DFT results

Formula, Case, Method, Remark, Result
Ti at the Mo(110)/TiN(001) coincidence interface, "one solute per 0.84 nm² of interface, lattice-matched at 12:10 surface cells with a 26.2° twist, mismatch strain of -1.9% and -4.1% taken up by TiN", r²SCAN, "this method missed its lab check; an idealized interface, with no sites tried inside the TiN; the fracture surfaces are metastable", Rice-Wang change in the work of separation per solute atom (negative if embrittling) (solute on the Mo fracture surface) -0.12 eV; change in the work of separation per area (solute on the Mo fracture surface) -0.02 J/m²
silicon impurity at the CSL Σ5 (310)[001] symmetric tilt boundary in fcc copper, areal solute density 1/0.81 nm⁻², RPBE, only its sign in r2SCAN was checked against measurements, Rice-Wang change in the work of separation per solute atom (negative if embrittling) (solute left where the cleavage finds it) 0.11 eV
interstitial F at the Σ9 symmetric tilt grain boundary (221)[1-10] in NiAl (CsCl prototype), areal solute density 1/0.74 nm⁻², r²SCAN, not checked against measurements; the cut leaves faces that lie above the crystal's plain ones, Rice-Wang change in the work of separation per solute atom (negative if embrittling) (solute at its most stable site on either fracture surface) -2.43 eV; change in the work of separation per area (solute at its most stable site on either fracture surface) -0.53 J/m²; free-surface segregation energy from an interstitial site in bulk NiAl (negative if bound) (solute at its most stable site on either fracture surface) -4.70 eV
Ta at the bcc Mo Σ9 (114)[1-10] symmetric tilt GB, areal solute density 1/0.84 nm⁻², GGA-PBEsol, only its sign in r2SCAN was checked against measurements, Rice-Wang change in the work of separation per solute atom (negative if embrittling) (solute at its most stable site on either fracture surface) 0.45 eV
interstitial C at the coincidence interface of Al-terminated θ-CuAl2(001) with O-terminated α-quartz SiO2(0001), "one solute atom per 1.08 nm², matched at 3:5 surface cells, rotated by 15°, SiO2 strained by 3.5% and -0.4%", r²SCAN, "this method missed its lab check; an idealized interface, with no sites tried inside the SiO2; the partner has distorted; the conductor would break within itself first; the fracture surfaces are metastable; the bare oxygen-rich face may have a lower form", Rice-Wang change in the work of separation per solute atom (negative if embrittling) (solute on the CuAl2 fracture surface) 0.89 eV; change in the work of separation per area (solute on the CuAl2 fracture surface) 0.13 J/m²
"WSi2 (C11b), (103)[010] symmetric tilt GB, S on W site", areal solute density 1/1.00 nm⁻², RPBE, not checked against measurements, Rice-Wang change in the work of separation per solute atom (negative if embrittling) (solute at its most stable site on either fracture surface) -5.00 eV
B at the Cu(111)/β-Si3N4(0001) coincidence interface, "one solute per 0.50 nm² of interface, lattice-matched at 9:1 surface cells with a 0° twist, mismatch strain of -0.3% and -0.3% taken up by Si3N4", r²SCAN, "this method missed its lab check; an idealized interface, with no sites tried inside the Si3N4; the fracture surfaces are metastable; may not be fully relaxed; the conductor would break within itself first; includes a transfer of charge that parted faces wouldn't have", Rice-Wang change in the work of separation per solute atom (negative if embrittling) (solute on the Si3N4 fracture surface) -1.69 eV; change in the work of separation per area (solute on the Si3N4 fracture surface) -0.54 J/m²
H solute at the Σ7(21-30)[0001] STGB in hcp Ru, areal solute density 1/0.61 nm⁻², GGA-PBEsol, only its sign in r2SCAN was checked against measurements; the host has moments that may be an artifact, Rice-Wang change in the work of separation per solute atom (negative if embrittling) (solute at its most stable site on either fracture surface) -0.53 eV
N at the coincidence interface of Cu(111) with N-terminated WC-type TaN(0001), "one solute per 0.66 nm² of interface, lattice-matched at 4:3 surface cells with a 30° twist, mismatch strain of -0.6% and -0.6% taken up by TaN", r²SCAN, "this method missed its lab check; an idealized interface, with no sites tried inside the TaN; the fracture surfaces are metastable", Rice-Wang change in the work of separation per solute atom (negative if embrittling) (solute on the Cu fracture surface) -0.62 eV; change in the work of separation per area (solute on the Cu fracture surface) -0.15 J/m²
Ag at the Cu(111)/TiN(111) coincidence interface with Ti-terminated TiN, "one solute per 0.66 nm² of interface, lattice-matched at 4:3 surface cells with a 30° twist, mismatch strain of -2.4% and -2.4% taken up by TiN", r²SCAN, "this method missed its lab check; an idealized interface, with no sites tried inside the TiN; the conductor would break within itself first", Rice-Wang change in the work of separation per solute atom (negative if embrittling) (solute on the Cu fracture surface) -0.55 eV; change in the work of separation per area (solute on the Cu fracture surface) -0.13 J/m²
"Pd at the Cu(111)/Ta2N(0001) coincidence interface (trigonal Ta2N, Ta-terminated)", "one solute per 0.72 nm² of interface, lattice-matched at 13:9 surface cells with a 13.9° twist, mismatch strain of -1.2% and -1.2% taken up by Ta2N", GGA-PBEsol, "the same calculation in r2SCAN missed its lab check; an idealized interface, with no sites tried inside the Ta2N; the conductor would break within itself first", Rice-Wang change in the work of separation per solute atom (negative if embrittling) (solute on the Cu fracture surface) -0.07 eV
interstitial B at the coincidence interface of NiAl(110) with O-terminated α-quartz SiO2(0001), "one solute atom per 1.74 nm², matched at 15:8 surface cells, rotated by 30°, SiO2 strained by 2.9% and 0.8%", r²SCAN, "this method missed its lab check; an idealized interface, with no sites tried inside the SiO2; the partner has distorted; the fracture surfaces are metastable; the conductor would break within itself first; the bare oxygen-rich face may have a lower form", Rice-Wang change in the work of separation per solute atom (negative if embrittling) (solute on the NiAl fracture surface) 0.21 eV; change in the work of separation per area (solute on the NiAl fracture surface) 0.02 J/m²